Calculated properties

Calculations on the reaction SiH2Br2* → SiHBr2* + H* on Mo(111) with rev-vdW-DF2 (remark: it probably has a faster way to split; the saddle is mainly another motion than the bond's breaking; further bonds break past the saddle) yield a Si-H separation at the saddle point for the dissociating bond of 1.52 angstrom, a TS imaginary mode frequency with a frozen slab (absolute value) of 125 cm^-1, a Q_ads^TS (Bader, net) of -0.17 e and a zero-point energy correction to the forward activation energy of -0.02 eV. With DFT-r2SCAN, we obtain for an O vacancy near the interface of amorphous Al2O3 on amorphous InGa3Zn2O8 (1.2 Å into the amorphous Al2O3 from interface 1, total charge +2, reaction: H in the O vacancy + H on a nearby anion → the vacancy + H2) (remark: one path at one site in one model; may include a change elsewhere in the stack; not checked against measurements) an activation energy of the forward reaction of 1.53 eV, a back-reaction barrier, E_b,rev of 0.55 eV and a ΔE = E_final − E_initial of 0.98 eV. With r2SCAN+rVV10, we obtain for bis(cyclopentadienyl)dimethylhafnium adsorbed on a full inhibitor layer of (dimethylamino)trimethylsilane (bound by SiMe3(NMe2) + H* → SiC3H9* + C2H7N; 2.5 per nm²) on amorphous HfO2 with 6.7 OH per nm² (1.19 nm² cell) (remark: one patch of a glass that a learned potential made) an interatomic distance of the closest molecule–inhibitor hydrogen–hydrogen pair of 2.20 angstrom, a height of the precursor's Hf relative to the undisturbed layer's topmost non-H atom of 0.9 angstrom and a net molecular charge in the adsorbed state (Bader partitioning) of 0.00 e. With DFT-r2SCAN, we obtain for polar orthorhombic (Pca21) Hf0.5Zr0.5O2 with Gd on 6.25% of the cation sites and compensating vacancies on 1.56% of the O sites (clamped to the polar phase's (111) plane at -2% biaxial strain, in its own lowest orientation, one quasi-random Hf15Zr15Gd2O63 cell) (remark: not checked against measurements) a smallest of the three pseudocubic lattice parameters of 5.050 angstrom, a b_pc (a_pc ≤ b_pc ≤ c_pc) of 5.081 angstrom and a pseudocubic long-axis length of 5.233 angstrom.